First-principles data

Q: What does r2SCAN+rVV10 shifted to the HSE06 gap give for orthorhombic CeY₂S₅ (space group Cmcm)?
A: The computed optical absorption onset relative to E_g is 0.15 eV, the energy at which direct absorption first reaches 10 per micrometre is 2.39 eV, the linear absorption coefficient (direct transitions, 589 nm) is 1.9 per μm and the ideal PCE at 0.5 μm absorber thickness (direct transitions only) is 20.2 %.

Q: What does r²SCAN give for Nb14VW (space group P4/mmm)?
A: The nearest-neighbour bond length d(Nb–W) is 2.82 Å, the nearest-neighbour Nb–Nb distance is 2.83 Å and the nearest-neighbour bond length d(Nb–V) is 2.83 Å.

Q: What does r²SCAN give for orthorhombic CaCe₃P₄ (space group Cmmm)?
A: The principal EFG component V_zz at the Ca site is 0.25 ×10²¹ V/m², the calcium electric field gradient (EFG) asymmetry parameter is 0.48, the magnitude of C_Q(Ca) is 0.247 MHz and the max. NQR freq. (Ca) is 0.052 MHz.

Q: What does r2SCAN+rVV10 give for monoclinic Rb₂CeSe₃ (space group C2/m)?
A: The V/N is 33.5 Å3/atom.